Computed values

Task: estimate the r²SCAN+rVV10 result for CsLiPuCl<sub>4</sub> (P2<sub>1</sub>/m).
Answer: mean electron mass 29.00 electron masses

Task: estimate the r²SCAN+rVV10 result for TlPbPS<sub>4</sub> (Pnma).
Answer: mean electron mass 0.54 electron masses

Q: What does r²SCAN+rVV10 give for La<sub>2</sub>Br<sub>5</sub> (P2<sub>1</sub>/m)?
A: The mean electron mass is 3.20 electron masses.

Q: What does r²SCAN+rVV10 give for Ag<sub>3</sub>TcCl<sub>7</sub> (Cm)?
A: The mean electron mass is 6.50 electron masses.

Q: What does r²SCAN+rVV10 give for C15H15NSe2 (P-1)?
A: The mean electron mass is 3.00 electron masses.

Q: What does r²SCAN+rVV10 give for C<sub>10</sub>H<sub>9</sub>Cl<sub>2</sub>NO<sub>3</sub> (P-1)?
A: The mean electron mass is 4.40 electron masses.

Q: What does r2SCAN meta-GGA give for BaNiIO<sub>6</sub> (P312)?
A: The mean electron mass is 4.70 electron masses.

Task: estimate the r²SCAN+U result for CaCoSi4O10 (Ccce).
Answer: mean electron mass 2.80 electron masses

Q: What does r2SCAN meta-GGA give for La(SeO3)F (P21/c)?
A: The mean electron mass is 10.00 electron masses.

Q: What does r²SCAN+rVV10 give for C<sub>7</sub>H<sub>10</sub>AgClN<sub>2</sub>O<sub>4</sub> (P-1)?
A: The mean electron mass is 8.70 electron masses.

Task: estimate the r²SCAN+rVV10 result for Cs5NbS4Br2 (Amm2).
Answer: mean electron mass 2.10 electron masses

Q: What does r2SCAN meta-GGA give for RaGa<sub>2</sub>O<sub>4</sub> (P6<sub>3</sub>22)?
A: The mean electron mass is 0.35 electron masses.